Formula & System & Theory & Remark & Electrostatic potential step (vacuum above minus below) [V] \\
\hline
α-In$_2$Se$_3$-type monolayer of GaInSe$_2$Te with Se-Ga-Te-In-Se stacking from the bottom & the polar form is the one with its fourfold metal below, in the reversed form with its fourfold metal above, on the polar form's lattice & r2SCAN+rVV10 & not checked against measurements & 1.022 \\
bilayer heterojunction with a GaSe top layer and a polar CuBiP$_2$Se$_6$ bottom layer & √3×√3 on 1×1 cells, rotated by 30°, the polar layer strained to fit, the polar layer's dipole towards GaSe, which lies on its side with the Cu & optB86b-vdW & not checked against measurements & 0.261 \\
monolayer Bi2Se3 on a polar monolayer of α-In2Se3 & 1×1 on 1×1 cells, the polar layer strained to fit, the polar layer's dipole away from Bi2Se3, which lies on its sixfold side & HSE06-D3(BJ) on r2SCAN+rVV10 geometries & not checked against measurements & -1.267 \\
an α-In2Se3-type monolayer of AlGaSeTe2 (Te-Al-Se-Ga-Te from the bottom) & the polar form is the one with its fourfold metal below, in the reversed form with its fourfold metal above, on the polar form's lattice & r²SCAN & not checked against measurements; the polar form is unstable & 1.427 \\